Computed values

compound; symmetry; theory; calculated band gap [eV]
ordered SrSnV2W0.5Mo0.5O11; No. 1; DD-RSH-CAM with spin-orbit coupling; 5.50